At the RS-DDH level, Sr2Sb2O7 (Imma) shows a calculated smallest direct gap of 4.615 eV.
According to DFT (PBEsol), monoclinic As1 Bi3 Mg2 (C2) has a softest optical mode frequency at q = 0 (negative if unstable) of 20.40 1/cm.
At the DFT (PBEsol) level, trigonal S1 Se5 Zn6 (P3m1) shows a B0 of 67 GPa.
At the r2SCAN meta-GGA level, Pt6AuMn (Fm-3m) (remark: not the ground state) shows a softest optical mode frequency at q = 0 (negative if unstable) of 81.21 1/cm.